When the (100) facet of monoclinic O₃SrTc in C2/m, #12 (12.2-Å-thick slab) is calculated with r²SCAN+D3(BJ)-ATM, the γ_surf is 0.62 J m-2. When the (11-20) surface of HfZrCN in P3m1 (6.4 Å film) is calculated with r2SCAN meta-GGA, the γ_surf is 2.89 J m-2. When the (100) facet of tetragonal Pd₂Si₂Y in I4/mmm, #139 (12.3-Å-thick slab) is calculated with WC (remark: doubtful: it includes the strain energy of another functional's geometry), the γ_surf is 1.74 J m-2. When the (110) facet of cubic CuMgPdZr in F-43m, #216 (6.8-Å-thick slab) is calculated with r²SCAN+SOC (remark: doubtful: it includes the strain energy of another functional's geometry), the γ_surf is 1.46 J m-2. When the (10-10) facet of rhombohedral Rh₄Sc₂SnZn in R-3m, #166 (5.1-Å-thick slab) is calculated with r2SCAN meta-GGA, the γ_surf is 1.91 J m-2. When the (010) facet of monoclinic IrSi in P2₁/c, #14 (6.8-Å-thick slab) is calculated with BEEF-vdW (remark: doubtful: it includes the strain energy of another functional's geometry), the γ_surf is 1.99 J m-2. When the (110) facet of cubic HfSeTe in F-43m, #216 (11.0-Å-thick slab) is calculated with HSE06 hybrid DFT (remark: doubtful: it includes the strain energy of another functional's geometry), the γ_surf is 0.39 J m-2. We ran HSE06 hybrid DFT on the (001) facet of orthorhombic CuGeTa in Pnma, #62 (14.7-Å-thick slab) (remark: doubtful: it includes the strain energy of another functional's geometry) and found that its γ_surf is 2.13 J m-2. We ran MACE-MPA-0 (machine-learned potential) on the (010) surface of La6PSb5 in C2/m (6.8 Å film) and found that its γ_surf is 0.89 J m-2. When the (110) facet of cubic AlFeHfPt in F-43m, #216 (8.7-Å-thick slab) is calculated with HSE06 hybrid DFT (remark: doubtful: it includes the strain energy of another functional's geometry), the γ_surf is 1.31 J m-2. When the (001) surface of AuCu3In in Imma (6.4 Å film) is calculated with DFT (PBEsol), the γ_surf is 1.34 J m-2. We ran r2SCAN meta-GGA on the (100) facet of tetragonal RbSbSr in P4/nmm, #129 (14.0-Å-thick slab) and found that its γ_surf is 0.40 J m-2. When the (010) facet of monoclinic Al₃As₃Ga₃PSb₂ in Cm, #8 (12.3-Å-thick slab) is calculated with PET-OMat-S (machine-learned potential), the γ_surf is 0.53 J m-2. When the (110) facet of monoclinic Al₂Au₈Y in C2/m, #12 (8.1-Å-thick slab) is calculated with r2SCAN meta-GGA, the γ_surf is 0.94 J m-2. We ran r²SCAN+rVV10+SOC on the (010) facet of orthorhombic CdPb₂Se₂Te in Immm, #71 (12.1-Å-thick slab) (remark: doubtful: it includes the strain energy of another functional's geometry) and found that its γ_surf is 0.29 J m-2. We ran r2SCAN meta-GGA on the (100) facet of tetragonal Ag₂GeMgS₄ in I-4, #82 (11.3-Å-thick slab) and found that its γ_surf is 0.62 J m-2.